Computed values

Formula, Space group, Theory, me* [m_e]
F1 Li1 Mn1 O4 P1, P-1, r2SCAN+U, 3.30